pristine AlN (101̄0) facet, N atom (in C4H12N2Sn; bonded to 2 C and Sn) of reacted Sn(NMe2)4 (split into C4H12N2Sn (on Al and N), C2H6N (on Al and N) and C2H6N (on Al)), coverage = 0.59/nm2 by r²SCAN ΔSCF on r²SCAN+rVV10 geometries (remark: its lab check passed, but had no case like this; other products may be lower) => E_B(N 1s) (adsorbate-free surface E_vac = 0, calibrated to one experimental line) 402.02 eV, N 1s BE shift from the substrate signal 0.91 eV, initial-state N 1s chemical shift referenced to the substrate signal 0.48 eV, N 1s final-state shift vs. the substrate line 0.43 eV
a-Si₃N₄ surface at coverages of 4.3 nm⁻² for NH₂ and 4.3 nm⁻² for NH, N atom (in a molecule with no bond to the surface; bonded to H and 2 Si) of intact adsorbed SiMe3(NHSiMe3), coverage = 0.86/nm2 by r²SCAN ΔSCF on r²SCAN+rVV10 geometries (remark: its lab check passed, but had no case like this; one small patch, and a learned potential made the glass; the surface is metastable, as it has a lower form) => E_B(N 1s) (adsorbate-free surface E_vac = 0, calibrated to one experimental line) 401.46 eV, N 1s BE shift from the substrate signal 0.44 eV, initial-state N 1s chemical shift referenced to the substrate signal -0.07 eV, N 1s final-state shift vs. the substrate line 0.51 eV
metal-insulator-metal stack (amorphous ZrO₂, TiN(001) electrodes, O excess of 5.2 atoms/nm²), N atom (bonded to 5 Ti at 2.06 to 2.15 Å; 3.1 Å from the defect's centre; in the electrode's outer plane) at N on O's site (2.0 Å into the amorphous ZrO2 from the electrode's outer plane) in a stack by LAK ΔSCF on r²SCAN geometries (remark: atoms' shifts narrowly missed their lab check; one small model of the interface) => N 1s core-electron binding energy (CEBE) from the Fermi level, with one-line calibration to experiment 396.27 eV, ΔE_B(N 1s) relative to the electrode-interior average without the defect -0.96 eV
bare GaN(10-10), surface N atom (bonded to 3 Ga, and to W of the adsorbate; 0.2 Å above the adsorbate-free surface's top heavy atom) beside the adsorbed product of the step WF6 → WF5* + F*, coverage 1.01 per nm² by r²SCAN ΔSCF on r²SCAN+rVV10 geometries (remark: its lab check passed, but had no case like this; the product may have lower forms) => E_B(N 1s) (adsorbate-free surface E_vac = 0, calibrated to one experimental line) 402.81 eV, N 1s BE shift from the substrate signal 1.02 eV, initial-state N 1s chemical shift referenced to the substrate signal 0.90 eV, N 1s final-state shift vs. the substrate line 0.12 eV
fluorinated monoclinic HfO2(-111), with 18.3 F per nm², N atom (bonded to 2 C and Si) of intact adsorbed SiH3(NiPr2), coverage 0.76 per nm² by PBEsol ΔSCF on r²SCAN+rVV10 geometries (remark: its lab check passed, but had no case like this; the surface is metastable, as it has a lower form; a bond of the surface opens) => E_B(N 1s) (adsorbate-free surface E_vac = 0, calibrated to one experimental line) 404.01 eV
1 ML H(fcc)/Ru(0001), N atom (bonded to 2 C and Al) of intact adsorbed Al(NMe2)3, coverage = 0.99/nm2 by PBEsol ΔSCF on r²SCAN+rVV10 geometries (remark: its lab check passed, but had no case like this; a bond of the surface opens; the hole is probably overscreened in this small cell) => N 1s BE (vs. E_F, one-point calibration to experiment) 397.48 eV
silanol-terminated SiO₂ (α-cristobalite, (101) face) with 4.9 single ≡Si–OH sites per nm², N atom (in a molecule with no bond to the surface; bonded to 2 C and Mo; accepting an H bond from O; one of 2 alike) of intact adsorbed Mo(NtBu)2(NMe2)2, coverage = 0.61/nm2 by r²SCAN ΔSCF on r²SCAN+rVV10 geometries (remark: its lab check passed, but had no case like this) => E_B(N 1s) (adsorbate-free surface E_vac = 0, calibrated to one experimental line) 403.92 eV
pristine TiN (100) facet, surface N atom (bonded to 5 Ti, and to Ti of the adsorbate; 0.1 Å above the adsorbate-free surface's top heavy atom) beside the adsorbed product of the step TiCl4 → TiCl3* + Cl*, coverage = 0.86/nm2 by RPBE ΔSCF on r²SCAN+rVV10 geometries (remark: its lab check passed, but had no case like this; not fully relaxed in its magnetic state; the product may have lower forms) => N 1s BE (vs. E_F, one-point calibration to experiment) 397.47 eV, N 1s BE shift from the substrate signal 0.26 eV
Si(100)-(2×1), with one NH2 and one H on each dimer, and every NH2 on the same side of the row, surface N atom (bonded to H and Si, and to Si of the adsorbate; donating an H bond to N; 0.1 Å below the adsorbate-free surface's top heavy atom) beside the adsorbed product of the step N-H* + SiH2Cl2 → N-SiH2Cl* + HCl, coverage 0.85 per nm² by PBEsol ΔSCF on r²SCAN+rVV10 geometries (remark: its lab check passed, but had no case like this; the product may have lower forms) => E_B(N 1s) (adsorbate-free surface E_vac = 0, calibrated to one experimental line) 402.09 eV
bare Ta(110), N atom (in NH2; bonded to 2 H, and to 3 Ta of the surface) of the adsorbed product of the step NH3 → NH2* + H* (NH3 dissociates at a bond to H), coverage 0.81 per nm² by RPBE ΔSCF on r²SCAN+rVV10 geometries (remark: the product may have lower forms) => N 1s BE (vs. E_F, one-point calibration to experiment) 398.57 eV
surface-hydroxylated (0001) α-Al₂O₃ (areal density of bridging OH = 15.3 nm⁻²), N atom (in C7H11NZr; bonded to 2 C and Zr; accepting an H bond from O) of the adsorbed product of the step O-H* + O-Zr(C5H5)(NMe2)2* → (O)2Zr(C5H5)(NMe2)* + HNMe2 (earlier: ZrCp(NMe2)3 binds at O-H and loses NMe2 as HNMe2), coverage = 0.73/nm2 by r²SCAN ΔSCF on r²SCAN+rVV10 geometries (remark: its lab check passed, but had no case like this; the product may have lower forms) => E_B(N 1s) (adsorbate-free surface E_vac = 0, calibrated to one experimental line) 401.52 eV
pristine InP (110) facet, N atom (in C6H18N3Ti; bonded to 2 C and Ti; one of 2 alike) of the adsorbed product of the step Ti(NMe2)4 → Ti(NMe2)3* + NMe2*, coverage = 0.68/nm2 by PBEsol ΔSCF on r²SCAN+rVV10 geometries (remark: its lab check passed, but had no case like this; the product may have lower forms) => E_B(N 1s) (adsorbate-free surface E_vac = 0, calibrated to one experimental line) 403.57 eV
clean (0001) surface of cobalt, N atom (bonded to H, C and N) of intact adsorbed 1,2,4-triazole, coverage = 1.19/nm2 by PBEsol ΔSCF on r²SCAN+rVV10 geometries (remark: its lab check passed, but had no case like this) => N 1s BE (vs. E_F, one-point calibration to experiment) 401.10 eV
orthorhombic Hf₀.₅Zr₀.₅O₂ slab between the (111) surfaces of two TiN electrodes, with a further 5.6 O atoms per square nanometre, N atom (bonded to 5 Ti at 1.98 to 2.12 Å; 2.2 Å from the defect's centre; 1.0 Å into the electrode from the electrode's outer plane that the polarization points towards) at a Ti vacancy (2.3 Å into the electrode from the electrode's outer plane that the polarization points towards) in a stack by r²SCAN ΔSCF (remark: atoms' shifts narrowly missed their lab check; one small model of the interface; the oxide has a head-to-head domain wall) => N 1s core-electron binding energy (CEBE) from the Fermi level, with one-line calibration to experiment 397.04 eV, ΔE_B(N 1s) relative to the electrode-interior average without the defect 0.06 eV
clean surface of InGaZnO₄ in the amorphous phase, N atom (in C4H12HfN2; bonded to 2 C and Hf) of the adsorbed product of the step Hf(NMe2)3* → Hf(NMe2)2* + NMe2* (earlier: Hf(NMe2)4 dissociates at its bond to NMe2), coverage = 0.86/nm2 by HSE06 ΔSCF on r²SCAN+rVV10 geometries (remark: its lab check passed, but had no case like this; one small patch, and a learned potential made the glass; the product may have lower forms) => E_B(N 1s) (adsorbate-free surface E_vac = 0, calibrated to one experimental line) 403.16 eV
clean Si₀.₅Ge₀.₅(100)-p(2×2) with buckled dimers, N atom (in C9H17HfN2; bonded to 2 C and Hf; one of 2 alike) of reacted HfCp(NMe2)3 (split into C9H17HfN2 (on Ge) and C2H6N (on Si)), coverage = 0.82/nm2 by HSE06 ΔSCF on r²SCAN+rVV10 geometries (remark: its lab check passed, but had no case like this; one random arrangement of the alloy; other products may be lower) => E_B(N 1s) (adsorbate-free surface E_vac = 0, calibrated to one experimental line) 403.10 eV
hydroxylated wurtzite ZnO(0001), with 5.6 bridging OH per nm², N atom (in C4H13N2OSn; bonded to 2 C and Sn, and to Zn of the surface) of the adsorbed product of the step O-Sn(NMe2)3* + H2O → O-Sn(NMe2)2(OH)* + HNMe2 (earlier: Sn(NMe2)4 binds at O-H and loses NMe2 as HNMe2), coverage 0.92 per nm² by HSE06 ΔSCF on r²SCAN+rVV10 geometries (remark: its lab check passed, but had no case like this; the slab has an unscreened polarization field; the slab's own field lowers the top's lines by roughly 0.2 eV against the substrate's; the product may have lower forms) => E_B(N 1s) (adsorbate-free surface E_vac = 0, calibrated to one experimental line) 401.44 eV
bare Al(111), N atom (bonded to 2 H and N, and to Al of the surface) of intact adsorbed N2H4, coverage 0.91 per nm² by RPBE ΔSCF on r²SCAN+rVV10 geometries (remark: its lab check passed, but had no case like this) => N 1s BE (vs. E_F, one-point calibration to experiment) 401.16 eV
clean (010) face of orthorhombic NiSi (Pnma, shortest axis b), N atom (bonded to 2 C and Hf, and to Ni of the surface) of intact adsorbed Hf(NEtMe)4, coverage = 0.44/nm2 by PBEsol ΔSCF on r²SCAN+rVV10 geometries (remark: its lab check passed, but had no case like this; the thin slab distorts; the surface is metastable, as it has a lower form) => N 1s BE (vs. E_F, one-point calibration to experiment) 398.89 eV
amorphous InGa₃Zn₂O₈ with an amorphous Al₂O₃ overlayer, added N atom (bonded to 1 H at 1.02 Å, 1 Ga at 1.88 Å, 1 Zn at 1.96 Å and 1 Al at 2.01 Å; 0.5 Å into the amorphous InGa3Zn2O8 from the interface) at N on O's site with added H (charge 0; 1.0 Å into the amorphous InGa3Zn2O8 from the interface) in a stack by HSE06 ΔSCF (remark: atoms' shifts narrowly missed their lab check; one small model of the interface) => N 1s core-level binding energy referenced to the a-InGa₃Zn₂O₈ VBM (calibrated against one experimental line) 394.79 eV
bare Ge(100), with buckled dimers (p(2×2)), N atom (in C9H17N2Zr; bonded to 2 C and Zr) of the adsorbed product of the step ZrCp(NMe2)3 → Zr(C5H5)(NMe2)2* + NMe2*, coverage 0.78 per nm² by HSE06 ΔSCF on r²SCAN+rVV10 geometries (remark: its lab check passed, but had no case like this; the product may have lower forms) => E_B(N 1s) (adsorbate-free surface E_vac = 0, calibrated to one experimental line) 403.30 eV
clean (110) surface of molybdenum, N atom (in C4H12N2Ti; bonded to 2 C and Ti) of the adsorbed product of the step Ti(NMe2)3* → Ti(NMe2)2* + NMe2* (earlier: Ti(NMe2)4 dissociates at its bond to NMe2), coverage = 0.89/nm2 by RPBE ΔSCF on r²SCAN+rVV10 geometries (remark: its lab check passed, but had no case like this; the product may have lower forms; the hole is probably overscreened in this small cell) => N 1s BE (vs. E_F, one-point calibration to experiment) 397.91 eV
adsorbate-free 4H-SiC(112̄0) surface, N atom (in C4H12NSi; bonded to 2 C and Si, and to Si of the surface) of reacted SiMe3(NMe2) (split into C4H12NSi (on C and Si) and CH3 (on Si)), coverage = 0.93/nm2 by r²SCAN ΔSCF on r²SCAN+rVV10 geometries (remark: its lab check passed, but had no case like this; other products may be lower) => E_B(N 1s) (adsorbate-free surface E_vac = 0, calibrated to one experimental line) 405.60 eV
bare monoclinic-phase ZrO₂ (1̄11) substrate, N atom (bonded to 2 C and Si, and to Zr of the surface) of intact adsorbed SiH2(NEt2)2, coverage = 0.75/nm2 by HSE06 ΔSCF on r²SCAN+rVV10 geometries (remark: its lab check passed, but had no case like this) => E_B(N 1s) (adsorbate-free surface E_vac = 0, calibrated to one experimental line) 403.68 eV
metal-insulator-metal stack (amorphous Al₂O₃, TiN(001) electrodes, O excess of 5.2 atoms/nm²), N atom (bonded to 5 Ti at 2.04 to 2.20 Å; 2.3 Å from the defect's centre; in the electrode's outer plane) at Si on Al's site (2.2 Å into the amorphous Al2O3 from the electrode's outer plane) in a stack by PBEsol ΔSCF on r²SCAN geometries (remark: atoms' shifts narrowly missed their lab check; one small model of the interface; the stack has a lower, rebuilt form) => N 1s core-electron binding energy (CEBE) from the Fermi level, with one-line calibration to experiment 396.74 eV, ΔE_B(N 1s) relative to the electrode-interior average without the defect -0.76 eV, initial-state contribution to the N 1s core-level shift relative to the mean line position inside the electrode without the defect -0.68 eV, contribution of final-state effects to the nitrogen 1s XPS shift from the mean peak position inside the electrode of the defect-free system -0.08 eV
pristine In₀.₅Ga₀.₅As (110) facet, N atom (bonded to 2 C and Si, and to In of the surface) of intact adsorbed SiMe3(NMe2), coverage = 0.69/nm2 by PBEsol ΔSCF on r²SCAN+rVV10 geometries (remark: its lab check passed, but had no case like this; the alloy is an ordered stand-in) => E_B(N 1s) (adsorbate-free surface E_vac = 0, calibrated to one experimental line) 404.20 eV
zinc-blende ZnS(110) with one H₂S per outermost Zn, two thirds intact and one third as SH + H, N atom (in C5H16NSi, which has no bond to the surface; bonded to H, 2 C and Si; donating an H bond to S) of reacted SiMe3(NMe2) (turned into C5H16NSi (with H from the slab, with no bond to the surface)), coverage = 0.82/nm2 by HSE06 ΔSCF on r²SCAN+rVV10 geometries (remark: its lab check passed, but had no case like this; the surface is metastable, as it has a lower form; other products may be lower) => E_B(N 1s) (adsorbate-free surface E_vac = 0, calibrated to one experimental line) 406.45 eV
bare rutile-phase TiO₂ (110) substrate, N atom (in C6H14N; bonded to 2 C, and to Ti of the surface) of the adsorbed product of the step SiH3(NiPr2) → SiH3* + NiPr2*, coverage = 0.87/nm2 by PBEsol ΔSCF on r²SCAN+rVV10 geometries (remark: its lab check passed, but had no case like this; the product may have lower forms) => E_B(N 1s) (adsorbate-free surface E_vac = 0, calibrated to one experimental line) 403.37 eV
a-Ta₂O₅ with OH coverage of 4.7 nm⁻², N atom (in C8H26HfN4; bonded to 2 C and Hf; one of 2 alike) of reacted Hf(NMe2)4 (turned into C8H26HfN4 (with H2 from the slab, on O)), coverage = 0.79/nm2 by PBEsol ΔSCF on r²SCAN+rVV10 geometries (remark: its lab check passed, but had no case like this; one small patch, and a learned potential made the glass; the surface is metastable, as it has a lower form; other products may be lower) => E_B(N 1s) (adsorbate-free surface E_vac = 0, calibrated to one experimental line) 402.85 eV
pristine NiAl (110) facet, N atom (bonded to 2 H and C, and to Al of the surface) of intact adsorbed EtNH2, coverage = 1.08/nm2 by r²SCAN ΔSCF on r²SCAN+rVV10 geometries (remark: its lab check passed, but had no case like this) => N 1s BE (vs. E_F, one-point calibration to experiment) 400.25 eV
pristine MgO (100) facet, N atom (bonded to 2 C and Zr, and to Mg of the surface; N-C 1.46 Å, N-Zr 2.09 Å, N-surface Mg 2.45 Å) of intact adsorbed Zr(NMe2)4, coverage = 0.71/nm2 by HSE06 ΔSCF on r²SCAN+rVV10 geometries (remark: its lab check passed, but had no case like this) => E_B(N 1s) (adsorbate-free surface E_vac = 0, calibrated to one experimental line) 402.73 eV
clean (111) surface of copper, N atom (bonded to 2 C and Ti, and to Cu of the surface; one of 2 alike) of intact adsorbed Ti(NMe2)4, coverage = 0.67/nm2 by RPBE ΔSCF on r²SCAN+rVV10 geometries (remark: its lab check passed, but had no case like this) => N 1s BE (vs. E_F, one-point calibration to experiment) 398.43 eV